Simulation summary

compound & system & method & remark & log10 of the uptake rate on Cu(111) over that on aminated cristobalite (150 °C) & log10 of the uptake rate on Cu(111) over that on aminated cristobalite (250 °C) & log10 of the uptake rate on Cu(111) over that on aminated cristobalite (350 °C) \\
\hline
bare Cu(111) versus α-cristobalite SiO2(101) with 4.9 NH2 per nm² & initial uptake of (cyclopentadienyl)tris(dimethylamido)hafnium with no inhibitor, precursor pressure of 10 Pa & transition-state theory on rev-vdW-DF2//r2SCAN+rVV10 (no better than guessing on published processes) & this method missed its lab check on sticking probabilities; first steps on ideal surfaces, not a film's selectivity; the slab has a lower form; this approach missed its lab check on selectivity; uptake on Cu(111) may be too high & 4.7 & 4.1 & 3.7 \\